Simulation summary

Within r2SCAN, Al diffusion along the (10-12)[1-210] symmetric tilt grain boundary in hcp Ru (remark: this method missed its lab check) is found to have a ΔE_sub of Al relative to the most stable Al state there of 0.00 eV, a relative energy of the substitutional Al–vacancy pair on Ru sites, referenced to the most stable Al state there of 1.38 eV and a relative energy of the Al interstitial or interstitialcy, referenced to the most stable Al state there of 3.83 eV.